Au2PdAl (space group P4/mmm, no. 123) was studied in r2SCAN, where its field gradient Vzz (Au) equals -13.1 ×10²¹ V/m², its field gradient's asymmetry (Au) equals 0.20, its quadrupole coupling size (Au) equals 173 MHz and its highest NQR line (Au) equals 86.9 MHz. Mn4Ir2GaSi (space group P-4m2, no. 115) was studied in r2SCAN, where its field gradient Vzz (Si) equals -0.42 ×10²¹ V/m². La2AgIrO6 (space group R-3) was studied in r2SCAN, where its field gradient Vzz (Ir) equals -29.4 ×10²¹ V/m², its field gradient's asymmetry (Ir) equals 0.08, its quadrupole coupling size (Ir) equals 579 MHz and its highest NQR line (Ir) equals 290 MHz. Within r2SCAN, Sc12Pt6In (space group Im-3, no. 204) is found to have a field gradient Vzz (Pt) of -43.3 ×10²¹ V/m² and a field gradient's asymmetry (Pt) of 0.75. Sr2CaAu (space group Pnma, no. 62) was studied in r2SCAN, where its field gradient Vzz (Au) equals -13.1 ×10²¹ V/m², its field gradient's asymmetry (Au) equals 0.76, its quadrupole coupling size (Au) equals 173 MHz and its highest NQR line (Au) equals 94.5 MHz. Within r2SCAN, CaIrZn (space group Imma, no. 74) is found to have a field gradient Vzz (Ir) of -31.8 ×10²¹ V/m² and a field gradient's asymmetry (Ir) of 0.03. Within r2SCAN, Ta2PtAl3 (space group R-3m) is found to have a field gradient Vzz (Pt) of 7.34 ×10²¹ V/m² and a field gradient's asymmetry (Pt) of 0.00. Ba4IrI2Br (space group P2/m) was studied in r2SCAN+rVV10, where its field gradient Vzz (Ir) equals 31.0 ×10²¹ V/m², its field gradient's asymmetry (Ir) equals 0.40, its quadrupole coupling size (Ir) equals 612 MHz and its highest NQR line (Ir) equals 314 MHz. Within r2SCAN, Ag2IrF6 (space group P42/mnm, no. 136) is found to have a field gradient Vzz (Ag) of 3.85 ×10²¹ V/m², a field gradient's asymmetry (Ag) of 0.56, a field gradient Vzz (Ir) of -44.2 ×10²¹ V/m², a field gradient's asymmetry (Ir) of 0.19, a quadrupole coupling size (Ir) of 872 MHz and a highest NQR line (Ir) of 438 MHz. AuZr4N3 (space group P63/mmc, no. 194) was studied in r2SCAN, where its field gradient Vzz (Au) equals -46.4 ×10²¹ V/m², its field gradient's asymmetry (Au) equals 0.00, its quadrupole coupling size (Au) equals 614 MHz and its highest NQR line (Au) equals 307 MHz. Within r2SCAN, La2AuIn3 (space group Pmm2) is found to have a field gradient Vzz (Au) of 40.3 ×10²¹ V/m², a field gradient's asymmetry (Au) of 0.13, a quadrupole coupling size (Au) of 533 MHz and a highest NQR line (Au) of 267 MHz. TiCoIrPt (space group Pmmm) was studied in r2SCAN, where its field gradient Vzz (Pt) equals 17.9 ×10²¹ V/m² and its field gradient's asymmetry (Pt) equals 0.14. Within r2SCAN, IrAgZn4 (space group C2/m, no. 12) is found to have a field gradient Vzz (Ir) of 15.0 ×10²¹ V/m², a field gradient's asymmetry (Ir) of 0.93, a quadrupole coupling size (Ir) of 296 MHz and a highest NQR line (Ir) of 168 MHz. W2Ir2PtB5 (space group Imm2, no. 44) was studied in r2SCAN, where its field gradient Vzz (Ir) equals 13.6 ×10²¹ V/m², its field gradient's asymmetry (Ir) equals 0.63, its quadrupole coupling size (Ir) equals 268 MHz and its highest NQR line (Ir) equals 143 MHz. La3RhAu (space group Cmcm, no. 63) was studied in r2SCAN, where its field gradient Vzz (Au) equals -21.3 ×10²¹ V/m², its field gradient's asymmetry (Au) equals 0.39, its quadrupole coupling size (Au) equals 282 MHz and its highest NQR line (Au) equals 145 MHz. Within r2SCAN, AuCrSnS3 (space group Cmcm, no. 63) is found to have a field gradient Vzz (Au) of -41.4 ×10²¹ V/m², a field gradient's asymmetry (Au) of 0.12, a quadrupole coupling size (Au) of 548 MHz and a highest NQR line (Au) of 275 MHz. Within r2SCAN, Sr2PtAg2 (space group Cmcm, no. 63) is found to have a field gradient Vzz (Pt) of 24.4 ×10²¹ V/m² and a field gradient's asymmetry (Pt) of 0.56. Within r2SCAN, Ba2LaAu (space group P4mm) is found to have a field gradient Vzz (La) of 5.21 ×10²¹ V/m², a quadrupole coupling size (La) of 25.9 MHz, a highest NQR line (La) of 5.56 MHz, a field gradient Vzz (Au) of -7.63 ×10²¹ V/m² and a field gradient's asymmetry (Au) of 0.00. Hf2Pt2In (space group P4/mbm, no. 127) was studied in r2SCAN, where its field gradient Vzz (Hf) equals 24.2 ×10²¹ V/m², its field gradient's asymmetry (Hf) equals 0.35, its quadrupole coupling size (Hf) equals 1973 MHz, its highest NQR line (Hf) equals 418 MHz, its field gradient Vzz (Pt) equals 20.9 ×10²¹ V/m² and its field gradient's asymmetry (Pt) equals 0.93. Within r2SCAN, Ba2Au6ZnSi (space group Fm-3m, no. 225) is found to have a field gradient Vzz (Au) of -31.5 ×10²¹ V/m², a field gradient's asymmetry (Au) of 0.00, a quadrupole coupling size (Au) of 417 MHz and a highest NQR line (Au) of 208 MHz. Mg3NiPt2 (space group Cmmm, no. 65) was studied in r2SCAN, where its field gradient Vzz (Pt) equals 17.5 ×10²¹ V/m² and its field gradient's asymmetry (Pt) equals 0.03. NiRhIr (space group Imm2) was studied in r2SCAN, where its field gradient Vzz (Ir) equals -6.78 ×10²¹ V/m², its field gradient's asymmetry (Ir) equals 0.16, its quadrupole coupling size (Ir) equals 134 MHz and its highest NQR line (Ir) equals 67.1 MHz. Within r2SCAN, Ta3Nb4Au2 (space group C2/m, no. 12) is found to have a field gradient Vzz (Au) of 11.5 ×10²¹ V/m², a field gradient's asymmetry (Au) of 0.35, a quadrupole coupling size (Au) of 152 MHz and a highest NQR line (Au) of 77.3 MHz. Ti2FeAu (space group P4/mmm, no. 123) was studied in r2SCAN, where its field gradient Vzz (Au) equals -15.7 ×10²¹ V/m², its field gradient's asymmetry (Au) equals 0.00, its quadrupole coupling size (Au) equals 208 MHz and its highest NQR line (Au) equals 104 MHz. Within r2SCAN+rVV10, PdAu2Sb6 (space group P-31m) is found to have a field gradient Vzz (Au) of -2.56 ×10²¹ V/m² and a field gradient's asymmetry (Au) of 0.00. Within r2SCAN+rVV10, Ag5HgCl12 (space group P-1, no. 2) is found to have a field gradient Vzz (Hg) of 29.9 ×10²¹ V/m², a field gradient's asymmetry (Hg) of 0.19, a quadrupole coupling size (Hg) of 279 MHz and a highest NQR line (Hg) of 141 MHz. Within r2SCAN, Y2NiPtGa4 (space group Amm2, no. 38) is found to have a field gradient Vzz (Pt) of 12.9 ×10²¹ V/m² and a field gradient's asymmetry (Pt) of 0.21. Ba2SrAg (space group Cmcm, no. 63) was studied in r2SCAN, where its field gradient Vzz (Ba) equals -1.97 ×10²¹ V/m², its field gradient's asymmetry (Ba) equals 0.99, its quadrupole coupling size (Ba) equals 11.2 MHz, its highest NQR line (Ba) equals 6.48 MHz, its field gradient Vzz (Sr) equals 3.75 ×10²¹ V/m² and its field gradient's asymmetry (Sr) equals 0.42. Within r2SCAN, Ti2FeIrSb2 (space group R3m, no. 160) is found to have a field gradient Vzz (Ir) of -2.19 ×10²¹ V/m², a field gradient's asymmetry (Ir) of 0.00, a quadrupole coupling size (Ir) of 43.1 MHz and a highest NQR line (Ir) of 21.6 MHz. Within r2SCAN, Sr2HgOsO6 (space group R3) is found to have a field gradient Vzz (Hg) of 60.1 ×10²¹ V/m², a field gradient's asymmetry (Hg) of 0.12, a quadrupole coupling size (Hg) of 562 MHz, a highest NQR line (Hg) of 282 MHz, a field gradient Vzz (Os) of -21.0 ×10²¹ V/m² and a field gradient's asymmetry (Os) of 0.91. FrLaHgSe3 (space group Cmcm, no. 63) was studied in r2SCAN+rVV10, where its field gradient Vzz (Hg) equals -20.5 ×10²¹ V/m², its field gradient's asymmetry (Hg) equals 0.16, its quadrupole coupling size (Hg) equals 192 MHz and its highest NQR line (Hg) equals 96.4 MHz. Within r2SCAN+rVV10, Ag2HgSeBr2 (space group Cmc21, no. 36) is found to have a field gradient Vzz (Hg) of -57.1 ×10²¹ V/m², a field gradient's asymmetry (Hg) of 0.17, a quadrupole coupling size (Hg) of 534 MHz and a highest NQR line (Hg) of 268 MHz.